Calculated properties

Within r²SCAN, BeRe2O8 (P-3m1) is found to have a flatness of the crystal's equilibrium form of 1 and an A({0001})/A_total from the Wulff construction of 0.0 %.